[r2SCAN molecular dynamics] rearranged form of bare β-Si3N4(0001), one impact of a neutral 50 eV Ar atom, incident along the normal, on a line that passes 1.78 Å from N 0.8 Å below the top and 0.46 Å from Si 1.9 Å below the top, slab at 0 K (remark: not checked against measurements; one trajectory, not a mean): exit energy of the reflected Ar = 2.82 eV, retained energy fraction of reflected Ar = 5.6 %, angle between the outgoing direction of the reflected Ar and the surface normal = 15 degrees, θ_scat of reflected Ar (measured from the incident direction) = 165 degrees
[r2SCAN molecular dynamics] bare MgO(100) slab, one impact of a neutral 25 eV Ar atom, incident along the normal, on a line that passes 0.62 Å from O at the top and 1.48 Å from Mg at the top, slab at 0 K (remark: not checked against measurements; the total energy wasn't well conserved; one trajectory, not a mean): exit energy of the reflected Ar = 6.24 eV, retained energy fraction of reflected Ar = 25.0 %
[r2SCAN molecular dynamics] rearranged form of amorphous Al2O3 with F, one impact of a neutral 15 eV Ar atom, incident along the normal, on a line that passes 1.32 Å from F 0.7 Å above the top and 1.45 Å from Al 0.5 Å below the top, slab at 0 K (remark: not checked against measurements; one trajectory, not a mean; a learned potential made the glass): exit energy of the reflected Ar = 2.59 eV, retained energy fraction of reflected Ar = 17.2 %, angle between the outgoing direction of the reflected Ar and the surface normal = 42 degrees, θ_scat of reflected Ar (measured from the incident direction) = 138 degrees